Calculated properties

1. (10-13)-oriented trigonal AlSiAs4Te3 surface [P-3, No. 147]: r²SCAN+rVV10 specific surface energy 0.39 J m-2
2. LuCoO3 perovskite [Pnma], (201) surface, no spin: DFT (r2SCAN) (remark: may be polar) specific surface energy 1.96 J m-2
3. (211)-oriented cubic TiWRe2 surface [Fm-3m, No. 225]: DFT-PBEsol specific surface energy 3.73 J m-2
4. BaPdAl [P213], (110) surface: DFT (r2SCAN) specific surface energy 0.68 J m-2
5. (01-18)-oriented rhombohedral Ti7Nb2N9 surface [R-3m, No. 166]: DFT (r2SCAN) specific surface energy 1.99 J m-2
6. La2Co5Ga2 [R-3m], (01-12) surface: DFT (r2SCAN) specific surface energy 1.38 J m-2
7. (321)-oriented tetragonal HfZr4Ge3 surface [I4/mcm, No. 140]: DFT (r2SCAN) specific surface energy 1.90 J m-2
8. (011)-oriented orthorhombic NiGa16Sn7O40 surface [Pmm2, No. 25], nonmagnetic calculation: DFT (r2SCAN) specific surface energy 1.17 J m-2
9. Be2Ge2SbAs3 [C2], (112) surface: DFT (r2SCAN) (remark: may be polar) specific surface energy 0.94 J m-2
10. (10-11)-oriented rhombohedral ScNi3Cu2 surface [R3m, No. 160], nonmagnetic calculation: DFT (r2SCAN) specific surface energy 2.00 J m-2
11. (10-1)-oriented monoclinic TlLu7Ge4O20 surface [Pc, No. 7]: DFT (r2SCAN) specific surface energy 1.00 J m-2
12. (110)-oriented tetragonal LiCuGaAlS4 surface [I-4, No. 82]: r²SCAN+rVV10 specific surface energy 0.75 J m-2
13. (01-15)-oriented rhombohedral NaCaBiWO6 surface [R3, No. 146]: DFT (r2SCAN) specific surface energy 0.77 J m-2
14. (021)-oriented orthorhombic PtAl3 surface [Cmcm, No. 63]: DFT (r2SCAN) specific surface energy 1.15 J m-2
15. (001)-oriented triclinic BiW2S4Cl2F surface [P1, No. 1]: DFT (r2SCAN) specific surface energy 0.02 J m-2
16. (111)-oriented triclinic BaB38N38 surface [P-1, No. 2]: r²SCAN+rVV10 (remark: perhaps lowered by a distortion) specific surface energy 1.84 J m-2
17. (021)-oriented monoclinic AgBi2CuCl8 surface [P2/c, No. 13]: DFT (r2SCAN) specific surface energy 0.14 J m-2
18. (20-1)-oriented monoclinic FeCoSi2 surface [P21, No. 4]: DFT (r2SCAN) specific surface energy 2.20 J m-2
19. (01-12)-oriented rhombohedral Zr3N surface [R-3c, No. 167]: DFT (r2SCAN) specific surface energy 1.95 J m-2
20. (010)-oriented monoclinic Na2HgCd2Te4 surface [C2/c, No. 15]: DFT (r2SCAN) specific surface energy 0.25 J m-2
21. (111)-oriented triclinic Na8Al6HSi6O26F surface [P1, No. 1]: DFT (r2SCAN) (remark: may be polar) specific surface energy 1.11 J m-2
22. Pa3BrO8 [C2/m], (20-3) surface: r²SCAN+rVV10 specific surface energy 0.72 J m-2
23. (010)-oriented orthorhombic NdPbGe surface [Cmcm, No. 63]: DFT (r2SCAN) specific surface energy 0.66 J m-2
24. (001)-oriented monoclinic LiTaO2 surface [Cm, No. 8]: DFT (r2SCAN) (remark: may be polar) specific surface energy 0.98 J m-2
25. (121)-oriented tetragonal In2TeS4 surface [I4/m, No. 87]: r²SCAN+rVV10 specific surface energy 0.47 J m-2
26. (130)-oriented orthorhombic In2Te2S surface [Imm2, No. 44]: r²SCAN+rVV10 specific surface energy 0.41 J m-2
27. CaCu9In2 [P4/mbm], (211) surface: DFT (r2SCAN) specific surface energy 1.34 J m-2
28. HfTa2Ga4 [I4/mmm], (112) surface: DFT (r2SCAN) specific surface energy 1.91 J m-2
29. tetragonal cesium tin iodide (CsSnI3) [P4/mbm, No. 127], (112) surface: r²SCAN+rVV10 specific surface energy 0.22 J m-2
30. orthorhombic lead bromide (PbBr2) [Pca21, No. 29], (120) surface: r²SCAN+rVV10 specific surface energy 0.28 J m-2
31. (011)-oriented orthorhombic Fr3WAsSe3 surface [Pnma, No. 62]: DFT (r2SCAN) specific surface energy 0.16 J m-2
32. chalcopyrite BeSiAs2 [I-42d], (100) surface: DFT (r2SCAN) specific surface energy 1.11 J m-2